First-principles data

| crystal | symmetry | case | method | result |
|---|---|---|---|---|
| delta′-Ti2N | I41/amd | (001) surface | DFT (r2SCAN) | surface energy γ 2.06 J m⁻² |
| rhombohedral Bi2Ge3Se6 | #160 | - | rev-vdW-DF2 | ΔH_f -0.27 eV/atom |